Computed values

Compound & Space group & Case & Method & Specific surface energy [J m⁻²] \\
\hline
InCuPtNi & Pmmm & (0 1 1)-oriented surface, NSP calculation & r2SCAN meta-GGA & 1.55 \\
WAl$_{2}$O$_{6}$ & Pbcn & (1 3 0)-oriented surface & r2SCAN meta-GGA & 1.18 \\
Sn$_{7}$HfAlGa$_{15}$O$_{40}$ & P1 & (0 2 1)-oriented surface & r2SCAN meta-GGA & 1.08 \\
Ga$_{2}$HgO$_{4}$ & C2/m & (3 1 0)-oriented surface & r2SCAN meta-GGA & 0.81 \\